In₂Au₂Ba (I4/mmm) | r2SCAN | unscreened plasma frequency 5.21 eV | rms electron group velocity at EF 6.74 ×10⁵ m/s | ρλ 13.3 ×10⁻¹⁶ Ω m² | smallest principal plasma frequency 4.24 eV | plasma frequency along the direction where it is highest 5.63 eV | figure of merit ρλ along the optimal transport axis 11.2 ×10⁻¹⁶ Ω m²
In₃PdRhTi₃ (P-6) | r2SCAN | magnetic moment 0.00 μB per atom